Computed values

PBEsol gives B2 Ta2 V1 [P4/mbm] (in the unit cell of VMo₂B₂) an electron-phonon resistivity at 300 K of 6.6 μΩ-cm.